GGA-PBEsol gives Al2PAs (space group R3m) (-3% biaxial strain in the (0001) plane) a static k value of 10.8.
GGA-PBE predicts that LaYO₃ (space group P-3m1, #164) has a V/N of 15.2 Å^3/atom.
GGA-PBEsol predicts that rutile-type RuO₂ (biaxial ε∥ = -1%, (001) plane) has a perpendicular strain ε⊥ along the (001) normal of 0.736 %.
GGA-PBE predicts that Na₂O (space group Pnma, #62) (+2% strain applied along the [100] axis) has a largest Na–ligand distance in the first coordination shell of 2.535 Å and an average Poisson strain of -0.491 %.
MACE-MPA-0 (machine-learned potential) gives Mn₂TiSnO₆ (space group R3, #146) a G_VRH of 64.50 GPa, a Hill Young's modulus EH of 170.9 GPa, a c11 of 279.8 GPa, a c12 of 143.2 GPa, a c13 of 107.9 GPa and a c33 of 213.5 GPa.
DFT-LDA gives WMoS₂Se₂ (space group P3m1, #156) (biaxial ε∥ = -3%, (0001) plane) a V/N of 17.3 Å^3/atom.
PBE+U gives Mn₂FeVO₆ (space group P-1, #2) a V/N of 10.5 Å^3/atom.
PET-MAD-S 1.6 (machine-learned potential) gives MoSiC₂ (space group P-4m2, #115) (remark: without LO-TO splitting) an ω_max(Γ) of 672 cm^-1.
RPBE+SOC predicts that GeSb (space group Fm-3m, #225) (biaxial ε∥ = +2%, (001) plane) (remark: doubtful) has a density of states at the Fermi level of 0.556 states/eV per atom.
DFT-LDA predicts that PbSiGe₂ (space group P-4m2, #115) has a minimum optical phonon frequency ω_min at the Γ point (imaginary modes negative) of 60.47 cm^-1.
PBE+D3(BJ) predicts that Sb₈Te₉ (space group R-3m, #166) (constrained to the Bi₈Te₉ lattice) has a ⟨dNN⟩ of 3.062 Å and a first-shell ⟨d⟩ at the Sb site of 3.101 Å.
GGA-PBEsol gives a two-dimensional (2D) nanosheet of ZrCl (isotropic in-plane strain of -0.8%) (remark: without LO-TO splitting) an ω_max(Γ) of 305 cm^-1.